{"compound": "titanium nickel ruthenium antimonide (Ti2NiRuSb2)", "space_group": "No. 122", "method": "r²SCAN", "bulk modulus B [GPa]": 148}
{"compound": "RbAlP2O7", "space_group": "P-1", "method": "r²SCAN", "CBM effective mass [m_e]": 0.51}
{"compound": "cadmium iron chromium sulfide (CdFeCr4S8)", "space_group": "No. 216", "method": "r²SCAN", "volume [Å^3/atom]": 19}
{"compound": "BaZrZn4", "space_group": "P6/mmm", "method": "r²SCAN", "free-carrier plasma frequency [eV]": 3.10, "Fermi velocity vF (rms) [×10⁵ m/s]": 3.81, "figure of merit ρ0λ [×10⁻¹⁶ Ω m²]": 21.6, "minimum plasma frequency [eV]": 1.76, "largest principal value of ωp [eV]": 3.58, "product of resistivity and electron mean free path along the most favourable axis [×10⁻¹⁶ Ω m²]": 16.9}